DFT results

Crystal & Space group & Theory & Electronic density of states near the Fermi level (within about 0.2 eV) [states/eV per atom] & Spin polarization ratio near the Fermi energy [%] & Maximum spin magnetic moment on a single atom [Bohr magnetons] \\
\hline
Co2 Cu3 Ni2 & Imm2 & HSE06 & 0.329 & -32.31 & 2.235 \\